First-principles data

compound  space group  case  method  remark  result
zinc blende SiGe  -  hydrogen interstitial next to an oxygen interstitial, an ordered alloy, charge 0, spin 1/2, about Cs symmetry, nucleus: Ge with 4 Si at 2.40 Å, 3.85 Å from the atom with the most spin  r2SCAN on HSE06 geometries  this charge is never the stable one; the isotropic part lacks core polarization  isotropic ⁷³Ge hyperfine coupling a -21.0 MHz; axial ⁷³Ge hyperfine coupling b (A∥ = a + 2b) -2.60 MHz
arsenic on Si sites in the B20 CoSi(001) / Ti-terminated TiN(111) coincidence interface  -  one solute atom per 1.15 nm², matched at 6:15 surface cells, rotated by 0°, TiN strained by 1.5% and -2.4%  DFT (r2SCAN)  not checked against measurements; an idealized interface, with no sites tried inside the TiN; the host has moments that may be an artifact; the interface was relaxed in a higher electronic state; the conductor would break within itself first  free-surface segregation energy from a substitutional site in bulk CoSi (negative if bound) (solute on the CoSi fracture surface) -1.74 eV
gaseous AlMe(OH2)  -  name: aqua(methyl)aluminium  ωB97X-D3(BJ)  -  Al-C distance 2.012 Å; Al-O distance 2.209 Å; C-Al-O angle 85 degrees
P63mc 4H-SiC with 2.78% Al occupancy of the Si sublattice (1.3×10²¹ cm⁻³)  -  periodic array of neutral dopants, site beside 4 C (hexagonal), at the undoped r2SCAN lattice, site symmetry 3m, no spin-orbit coupling  TASK on r2SCAN geometries  not checked against measurements; another form is close in energy, and other methods may prefer it  shift on doping of the lowest level into which the valence band edge splits -0.436 eV; spectral weight of the lowest level into which the valence band edge splits 9 %; shift on doping of the second-lowest level into which the valence band edge splits 0.105 eV; spectral weight of the second-lowest level into which the valence band edge splits 90 %
hydrogen interstitial defect in a-In-Ga-O, In/Ga = 1/5  -  180-atom sample no. 4  HSE06 + transition-state theory with r2SCAN prefactors  a learned potential made the glass; the activation energy is too high, to judge by measurements  activation energy of the defect's diffusivity (charge +1, 100 to 400 °C) 1.35 eV; log10 of the diffusivity's Arrhenius prefactor in cm²/s (charge +1, 100 to 400 °C) -1.1
O_i in a-In-Ga-Zn-O (In:Ga:Zn = 3:2:1)  -  at a site where it rests at charge 0 as a peroxide ion, with O bonded to Ga at 1.93 Å, In at 2.28 Å, and O bonded to In at 2.25 Å  hybrid DFT (HSE06)  a learned potential made the glass; not checked against measurements, and a related check on crystals missed; one site in one model; includes a lasting rearrangement of the glass  transition level above valence band (0/-2) 1.76 eV
amorphous In-Zn oxide (In:Zn = 1:2)  -  O atom (neighbours Zn at 1.94 Å (which has 5 O), In at 2.06 Å (5 O), In at 2.17 Å (4 O), Zn at 2.29 Å (5 O); 3.17 Å from the defect) at an O vacancy (charge +1; the missing O was bonded to 2 In and 2 Zn; nearest metals In at 1.7 Å, Zn at 2.2 Å, Zn at 2.5 Å, In at 2.6 Å and Zn at 2.9 Å)  LAK on r2SCAN geometries  not checked against measurements; a learned potential made the glass; it may ionize in a larger cell; this form is never the stable one in HSE06  isotropic ¹⁷O hyperfine coupling -45.7 MHz; principal ¹⁷O hyperfine value (smallest in size) -31.0 MHz; principal ¹⁷O hyperfine value (middle in size) -31.4 MHz; principal ¹⁷O hyperfine value (largest in size) -74.8 MHz
non-crystalline In-Zn oxide of metal composition In:Zn = 1:1  -  O atom (bonded to 4 In; 3.43 Å from the defect) at an O vacancy holding one H (charge +1; as H on metal; the missing O was bonded to 3 In and 1 Zn; nearest metals Zn at 1.9 Å, In at 2.2 Å, In at 2.6 Å, In at 2.7 Å and Zn at 2.7 Å)  LAK on r2SCAN geometries  such values missed their lab check; a learned potential made the glass; the sign means little, as η is near 1  quadrupole coupling C_Q of ¹⁷O 1.58 MHz
gas-phase dissociative electron attachment e⁻ + Ru(MeCp)H → RuH⁻ + MeCp  -  -  B2GP-PLYP-D3(BJ)//ωB97X-D3(BJ)  not checked against measurements  thermochemical threshold energy at 0 K 3.58 eV
low-density a-InGaZnO4 model with ρ = 5.24 g·cm⁻³  -  Zn atom (bonded to 4 O; 3.72 Å from the defect) at an O vacancy (charge +2; the missing O was bonded to 2 Ga and 1 Zn; nearest metals Ga at 1.8 Å, Ga at 2.0 Å, Zn at 2.3 Å, Zn at 3.0 Å and Zn at 3.7 Å)  HSE06 on r2SCAN geometries  such values missed their lab check; a learned potential made the glass; includes a lasting rearrangement of the glass  quadrupole coupling C_Q of ⁶⁷Zn -16.8 MHz
bare Mo(110)  -  ordered monolayer of the amine C10H6F17N (R-NH2 → RNH2*, R = 1H,1H,2H,2H-perfluorodecyl), 2.86 molecules per nm², 1 per cell  optB88-vdW on rev-vdW-DF2 geometries  not checked against measurements; noisy by about 0.05 eV  work function of the uncoated surface 4.84 eV
Si(100)-(2×1), with one H on each dimer atom  -  etch step (*Si)2(*SiH)SiH + HF(g) + H2O(g) → (*Si)(*SiH)SiHF + *SiH + H2O(g) (HF breaking the Si-Si back bond, with H2O as the proton's relay), 1.18 nm² cell  transition-state theory on r2SCAN+rVV10  this method missed its lab check on barriers  log10 of the rate constant of crossing the barrier in s⁻¹ (from the adsorbed state, 25 °C) -13.2; log10 of the rate constant of crossing the barrier in s⁻¹ (from the adsorbed state, 250 °C) -2.9; log10 of the rate constant of crossing the barrier in s⁻¹ (from the adsorbed state, 600 °C) 2.5
gas-phase dipolar dissociation e⁻ + GeH2(GeH3) → GeH2⁻ + GeH3⁺ + e⁻  -  -  r2SCAN-D4//ωB97X-D3(BJ)  not checked against measurements  thermochemical threshold energy at 0 K 8.93 eV
Ga-doped m-ZrO2 (P21/c), 6.25 cat% Ga, with 1.56% compensating O vacancies  -  clamped to the polar phase's (001) plane at -2% biaxial strain, in its own lowest orientation, one quasi-random Zr30Ga2O63 cell  r2SCAN+rVV10  -  volume per cation site 33.93 Å³; mean in-plane stress (positive if tensile) -8.2 GPa
an extra Re atom in amorphous Ta4N5  -  relaxed from the largest voids, mean over sites  DFT (r2SCAN)  not checked against measurements; a learned potential made the glass; the glass settled further at some sites  solution energy (against bulk Re) 1.66 eV
one excess Sr atom in hydrogenated a-SiCN at 39 at.% H  -  mean over cells' lowest sites  HSE06 on r2SCAN geometries  not checked against measurements; the glass is a bond-switching model; a charge between them is left out, as it didn't stay on the guest  transition level above valence band (+2/0) 2.11 eV
Ni(CH3N(CH3)CH2C(CH3)O) adsorbed on Si-terminated NiSi2(111)  -  -  rev-vdW-DF2  this method missed its lab check  formation energy (against Ni(s), CH4(g), H2O(g), NH3(g) and H2(g)) 3.12 eV
InAs (indium(III) arsenide)  F-43m  cadmium replacing indium at the intrinsic stacking fault on the (111) plane, charge -1  PBEsol on rescaled r2SCAN geometries (VASP)  not checked against measurements; uncertain by about 0.005 eV from the potential step across the fault  segregation energy (on the site nearest the fault plane, negative if bound, from the side of the polar fault on which the guest's energy is lower) 0.025 eV; segregation energy (on the lowest site near the fault, negative if bound, from the side of the polar fault on which the guest's energy is lower) 0.006 eV
oxidation of the Si-H bond in the SiGe cluster model Si(GeH3)F2-H by aqueous peracetic acid  -  3 further explicit waters, etchant at 1 mol/L, multistep oxidation  r2SCAN-D4/SMD//B3LYP-D4  this method missed its lab check; the change with temperature is unreliable  log10 of the Eyring rate per bond in s⁻¹ (80 °C, 1 mol/L of etchant) 7.8
tetragonal (P42/nmc) ZrO2 co-doped with 12.5 at.% Y and 6.25 at.% Mo (cation basis)  -  stress-free, one quasi-random Zr26Y4Mo2O64 cell  r2SCAN+rVV10  not checked against measurements; the tetragonal cell is distorted, and is tetragonal only on average  mean optical permittivity 5.07
polar o-HfO2 with 6.25% of the cations replaced by Sc and 1.56% of the O sites left vacant as compensation  -  stress-free, one quasi-random Hf30Sc2O63 cell  hybrid DFT (HSE06)  not checked against measurements  lattice constant a 5.238 Å; lattice constant b 5.034 Å; lattice constant c 5.072 Å
P4mm PbTiO3(001) slab between two SrO-terminated SrRuO3(001) electrodes held at the same potential  -  17 cation planes thick, ending in TiO2, cubic perovskite SrRuO3 strained to fit the film, abrupt single-domain model, with Zr in place of all the outermost cations at its top interface, polarized away from the top interface  RPBE on r2SCAN+rVV10 geometries  the same calculation in HSE06 missed its lab check; sensitive to spin; carriers spilled into the film in r2SCAN+rVV10, so barriers and fields reflect a pinned band edge, not the interface  electron barrier (interface that the polarization points away from) 0.79 eV; electron barrier (interface that the polarization points toward) -0.33 eV; hole barrier (interface that the polarization points away from) 0.93 eV; hole barrier (interface that the polarization points toward) 2.05 eV
gaseous ZrCp  -  name: (cyclopentadienyl)zirconium  ωB97M-V without VV10//ωB97X-D3(BJ)  not checked against measurements; a ground state's spin is unsure  mean static electronic polarizability 30.4 Å³
dissociation of adsorbed BBB into B2* and B* on Si-terminated NbSi2(10-12)  -  -  harmonic transition-state theory on RPBE//rev-vdW-DF2  the surface itself rearranges; the saddle has no imaginary mode on a rigid slab  log10 of the forward rate constant in s⁻¹ (200 °C) 8.2; log10 of the forward rate constant in s⁻¹ (300 °C) 9.1; log10 of the forward rate constant in s⁻¹ (400 °C) 9.6
H_Se in free-standing monolayer 1T-SnSe2  -  -  dielectric-dependent range-separated hybrid r2SCAN  a shallow level, mostly set by the cell's size; depends on the cell's size; such values missed their lab check  transition level above valence band (+1/0) 1.63 eV; transition level below conduction band (+1/0) 0.73 eV; transition level relative to the vacuum level (+1/0) -5.42 eV
gas-phase dissociative ionization e⁻ + Ni(EtCp) → Ni + EtCp⁺ + 2 e⁻  -  -  B2GP-PLYP-D3(BJ)//ωB97X-D3(BJ)  not checked against measurements; a ground state's spin is unsure  thermochemical threshold energy at 0 K 10.58 eV
W(NtBu)2(NMe2)2 adsorbed on fluorinated monoclinic HfO2(-111), with 18.3 F per nm²  -  coverage 0.57 per nm², intact  r2SCAN+rVV10  the surface is metastable, as it has a lower form; a bond of the surface opens  net Bader charge on the adsorbate 0.36 e; vacuum level shift on adsorption -2.45 eV
clean p(2×2)-reconstructed Ge(100) surface with asymmetric (buckled) dimers after uptake of 6.3 N atoms/nm²  -  reaction NH3(g) → N(surface) + 3/2 H2(g), 1.28 nm² cell  rev-vdW-DF2//r2SCAN+rVV10  r2SCAN+rVV10 missed its lab check on metals; a rebuilt layer, which a real surface needn't reach  mean reaction energy (from zero up to this coverage) 1.01 eV
the aqueous conversion of [Ga(H2PO4)(OH)(H2O)4]⁺ (octahedral, singlet, ligand bound by 1 phosphoryl O, protonated at phosphoryl O ×2) to [Ga(H2PO4)(OH)(H2O)3]⁺ (trigonal bipyramidal, singlet, ligand bound by 1 phosphoryl O, protonated at phosphoryl O ×2)  -  balanced by liquid water; ligand, in any protonation state: phosphate  ωB97M-V/SMD//B3LYP-D4 with no outer waters  not checked against measurements  standard Gibbs energy change at 25 °C 19.3 kJ/mol
amorphous Al2O3 with 7.2 OH/nm²  -  MoO2Cl2 adsorbed on a full inhibitor layer of hexamethyldisilazane (bound by SiMe3(NHSiMe3) + H* → SiC3H9* + SiC3H11N; 2.7 per nm²), 1.11 nm² cell  rev-vdW-DF2//r2SCAN+rVV10  not checked against measurements; one patch of a glass that a learned potential made; the slab has a lower form  molecular adsorption energy (negative if bound) -0.38 eV
non-crystalline Ga2O3  -  O atom (neighbours Ga at 1.90 Å (which has 4 O), Ga at 2.00 Å (4 O), Ga at 2.12 Å (4 O), Ga at 2.14 Å (5 O); 2.28 Å from the defect) at an O vacancy (charge 0; the missing O was bonded to 3 Ga; nearest metals Ga at 1.5 Å, Ga at 1.7 Å, Ga at 2.0 Å, Ga at 2.8 Å and Ga at 3.1 Å)  r2SCAN with half a core hole  such values missed their lab check; a learned potential made the glass  shift of the onset of the O K-edge absorption (relative to the same atom without the defect) -0.50 eV; shift of the centroid of the O K-edge absorption (relative to the same atom without the defect) -0.40 eV
gaseous MoO2Cl2(NMe3)  -  -  PBE0-D3(BJ)  -  dipole moment 5.63 D; HOMO energy -8.56 eV; calculated HOMO-LUMO gap 5.28 eV; zero-point energy 351.5 kJ/mol; standard entropy at 298 K 448 J/(mol K); harmonic wavenumber of the strongest infrared band 1003 cm-1